{"compound": "tantalum(V) oxide (Ta2O5)", "space_group": "Cmmm", "system": "(010) surface, t_film = 19.4 Å", "method": "DFT (PBE)", "remark": "doubtful: it includes the strain energy of another functional's geometry", "surface energy γ [J m⁻²]": 0.5}
{"compound": "Nb4As3P", "space_group": "Cm", "system": "Sb substituting for P, 1 in 6", "method": "DFT (r2SCAN)", "a [angstrom]": 12.22, "lattice constant b [angstrom]": 3.449, "unit-cell parameter c [angstrom]": 6.885, "avg. dopant–NN distance (6 neighbors) [angstrom]": 2.704, "change in average atomic volume [%]": 1.336}
{"compound": "common salt (NaCl)", "system": "(110) surface, t_film = 14.1 Å", "method": "DFT (PBE)", "mean nearest-neighbor separation [angstrom]": 2.781, "extent of the slab's atomic coordinates along the surface normal [angstrom]": 12.11, "minimum atomic pair distance r_min [angstrom]": 2.712}
{"compound": "cubic spinel zinc aluminum sulfide", "system": "neutral F interstitial, 28-atom host supercell, chemical potentials taken from the elemental phases", "method": "DFT-LDA", "remark": "doubtful: it includes the strain energy of another functional's geometry", "ΔEf [eV]": -0.9}
{"compound": "Mg5ZnO6", "space_group": "Cmmm", "system": "neutral vacancy on the Mg sublattice (site 3 of 3), simulation box of 24 atoms", "method": "DFT (r2SCAN)", "total magnetization of the cell [Bohr magnetons]": 2, "maximum spin magnetic moment on a single atom [Bohr magnetons]": 0.240}
{"compound": "ordered Hf0.5Zr0.5Br3.5Cl0.5", "space_group": "P1", "method": "PET-MAD-S 1.6+D3(BJ) (machine-learned potential)", "B0 [GPa]": 12}
{"compound": "K2PdBrCl3", "space_group": "Amm2", "method": "hybrid DFT (HSE06)", "theoretical band gap [eV]": 2.8}
{"compound": "K4PtPd", "space_group": "R-3m", "system": "(11-20) surface, t_film = 10.7 Å", "method": "DFT (PBEsol)", "E_vac − E_VBM [eV]": 3.0}